Calculated properties

* tetragonal bismuth oxyselenide in I4/mmm, (0 0 1) surface plane, anti-ThCr2Si2-type structure, 18.4 Å slab, relaxed in the 1×1 cell, a cut that shares one atomic plane's atoms between the two sides, with O outermost on both sides: r2SCAN (remark: the clean faces are a reconstruction, which may need heat to form; may depend on the slab's thickness; may be a surface state) ionization energy from the highest occupied level 5.44 eV